First-principles data

Crystal & Case & Theory & Remark & Shortest bond length V-O [Å] & Longest bond length V-O [Å] & Bond length V-O (to the surface) [Å] & Height above the adsorbate-free surface's top heavy atom [Å] \\
\hline
α-cristobalite SiO2(101) surface with 4.9 single silanol groups per nm² & V atom (in C6H16O4V; bonded to 4 O, and to O of the surface) of the adsorbed product of the step O-VO(OiPr)2* + H2O → O-V(OH)2(OiPr)2* (earlier: VO(OiPr)3 binds at O-H and loses OiPr as iPrOH), coverage 0.61 per nm² & r2SCAN+rVV10 & the product may have lower forms & 1.73 & 1.92 & 1.83 & 1.4 \\